1. V$_2$Te$_2$O$_9$ (space group P2$_1$/c, #14), vanadium interstitial: r²SCAN with HSE06 band edges (remark: further charges may be stable) (5+/4+) CTL above the VBM 1.49 eV, (5+/4+) CTL below the CBM 1.74 eV, (4+/2+) CTL above the VBM 1.86 eV, (4+/2+) CTL below the CBM 1.37 eV, (2+/+) CTL above the VBM 2.24 eV, (2+/+) CTL below the CBM 0.99 eV
2. Ru4Al3B2 (space group P4/mmm), (100) surface, ending in half a plane of Ru2Al over Al: r2SCAN directionally averaged tensile surface stress 0.0 N/m
3. Sr$_5$Si$_2$N$_6$(110) surface (space group C2/c, #15), N-terminated, with Sr beneath: r2SCAN energy of the lowest unoccupied surface state below the CBM 0.95 eV, directionally averaged tensile surface stress -0.3 N/m
4. MnV3(PO4)4 (space group Pm): r2SCAN ΔE$_f$ -2.45 eV/atom
5. Hf$_3$O$_3$N$_2$ (space group Cm, #8), v$_{\mathrm{N}}$ defect, site 2a at 0.16 0 0.51: r²SCAN with HSE06 band edges (remark: further charges may be stable) E$_{ZPL}$ (electron capture, initial charge +2) 2.31 eV, reorganisation energy λ for electron capture by a centre of charge +2 0.68 eV, mean phonon energy ħω for electron capture at q = +2 56 meV, lower bound to the Huang-Rhys S factor for electron capture at a centre in charge state +2 12.2, classical barrier for electron capture by multiphonon emission at a center of charge +2 0.97 eV, luminescence band maximum for radiative capture of an electron by the defect with charge +2 1.62 eV
6. GaIrO4 (space group I41md), (110) surface, ending in 2 O over GaIr: r2SCAN μ$_{loc}$ (topmost Ir atoms) 0.60 Bohr magnetons
7. Ba(BF4)(PF6) (space group P-62m), (11-20) surface, ending in 2 F over BF2 and 2 F and, on the other side, ending in 4 F over 2 F, FP2 and 2 F: r2SCAN mean E$_{surf}$ 0.28 J m⁻², height of occupied surface states above the valence-band maximum (VBM) 1.79 eV, azimuthally averaged mean surface stress (tensile > 0) 0.4 N/m
8. ordered GeSe$_{0.75}$S$_{0.25}$ (space group P-1, #2): r²SCAN+rVV10 E$_{exf}$ per unit area 29.6 meV Å⁻², exfoliation energy per atom 125 meV atom⁻¹, monolayer ionization energy 5.09 eV, monolayer electron affinity 3.39 eV
9. Ca$_4$MgTe$_5$(10-14) surface (space group R-3m, #166), terminated by Te (out of CaTe), with Ca (out of CaTe), Te (out of CaTe), Ca (out of CaTe) and MgTe beneath, from the bulk band edges: r²SCAN+rVV10 ionization potential 5.59 eV
10. YMgZn$_{1-x}$Al$_x$ (x = 0.524) (space group P-62m, #189), random-alloy phase: r2SCAN average volume per atom 23.2 Å^3/atom
11. CuZn$_3$InS$_5$ (space group P1, #1), Co$_{\mathrm{Zn}}$ defect, site 1a at 0.0 0.2 0.4: r²SCAN with HSE06 band edges (remark: further charges may be stable) unpaired-electron count n$_{unp}$ at a net charge of 0 3, unpaired-electron count n$_{unp}$ at a net charge of -1 2
12. Tb(NO$_3$)$_3$ (space group P2$_1$/c, #14): r²SCAN+rVV10 monolayer strain on release from the crystal 0.0 %, interlayer d-spacing of the bulk 10.85 angstrom, d$_{min}$ (interlayer, atom to atom) 2.92 angstrom
13. Li$_4$InAsO$_6$ (space group C2, #5), F$_{\mathrm{O}}$ defect, site 4c at 0.22 0.01 0.73: r²SCAN with HSE06 band edges zero-phonon line energy E$_{ZPL}$ for capture of a hole by the defect with charge -1 3.39 eV, relaxation energy for hole capture in charge state -1 1.51 eV, mean phonon energy E$_{ph}$ for capture of a hole by the -1 charge state 59 meV, S (Huang–Rhys, lower bound) for h⁺ capture at q = -1 25.6, classical barrier for nonradiative hole capture in charge state -1 0.59 eV, peak emission energy E$_{em}$ for hole capture at charge -1 (if radiative) 1.88 eV
14. 15R-SiC (space group R3m), (11-20) surface, ending in SiC over SiC, from the bulk band edges: r2SCAN ionization potential 6.10 eV [observed: SiC (phase not stated): ionisation energy = 6.46 eV (p-type; sum of electron affinity and band gap)]
15. Mg$_2$ZnSeS$_2$(100) surface (space group Cmc2$_1$, #36), S-terminated, with Mg beneath, from the bulk band edges: HSE06 electron affinity (EA) 3.01 eV
16. Sc$_2$TiO$_5$(100) surface (space group Cmc2$_1$, #36), Sc$_2$TiO$_5$-terminated, with Sc$_2$TiO$_5$ beneath, from the bulk band edges: r2SCAN ionization potential 6.47 eV
17. Ba3Hf2O7 (space group I4/mmm), N on O's site, site 8g at 0 0.5 0.1: HSE06 (3+/2+) CTL above the VBM 0.91 eV, (3+/2+) CTL below the CBM 4.27 eV, (2+/0) CTL above the VBM 1.53 eV, (2+/0) CTL below the CBM 3.65 eV, (0/-) CTL above the VBM 2.02 eV, (0/-) CTL below the CBM 3.17 eV
18. C40 CrSi$_2$(10-11) surface, terminated by half a plane of Si, with Si beneath: r2SCAN WF 4.65 eV [observed: CrSi2 (P6222): work function = 3.78 eV]
19. Sr$_2$FeTaO$_6$(010) surface (space group P2$_1$/c, #14), terminated by 2 O, with Sr$_2$FeTaO$_2$ beneath, from the bulk band edges: r²SCAN+U ionization potential 6.54 eV
20. ZnSnAsP (space group I2$_1$2$_1$2$_1$, #24), C$_{\mathrm{P}}$ defect: r²SCAN with HSE06 band edges (0/-) CTL above the VBM 0.02 eV, (0/-) CTL below the CBM 1.12 eV
21. MgCd$_2$Se$_2$S (space group Cmc2$_1$, #36), N$_{\mathrm{S}}$ defect: r²SCAN+rVV10 with HSE06 band edges (remark: further charges may be stable) unpaired-electron count n$_{unp}$ at a net charge of 0 1, unpaired-electron count n$_{unp}$ at a net charge of -1 0.00
22. Ca$_3$Ti$_2$O$_7$(001) surface (space group I4/mmm, #139), CaO-terminated, with TiO$_2$ beneath, from the bulk band edges: HSE06 ionization potential 5.35 eV
23. theta-Al$_2$O$_3$, Hf$_{\mathrm{Al}}$-N$_{\mathrm{O}}$ associate: HSE06 (2+/+) CTL above the VBM 0.79 eV, (2+/+) CTL below the CBM 5.78 eV, (+/0) CTL above the VBM 1.53 eV, (+/0) CTL below the CBM 5.04 eV, (0/-) CTL above the VBM 6.16 eV, (0/-) CTL below the CBM 0.41 eV
24. ordered CuGa$_{0.5}$Al$_{0.5}$Se$_2$ (space group I-42m, #121), v$_{\mathrm{Ga}}$ defect, in the growth that favours it most: r²SCAN with HSE06 band edges (remark: further charges may be stable) defect formation energy ΔH$_D$,q (q = -3, E$_F$ = E$_V$) 3.75 eV